| compound | system | theory | remark | E$_{seg}$ vs. substitutional solute in bulk IrAl (E$_{seg}$ < 0: segregation favored) [eV] |
|---|---|---|---|---|
| Σ5 (310)[001] symmetric tilt coincidence-site-lattice boundary in CsCl-type IrAl with Cu occupying the Al site | replacing aluminum 2.0 Å from the grain-boundary plane, one solute atom for every 0.85 nm² | r²SCAN | not checked against measurements | 0.67 |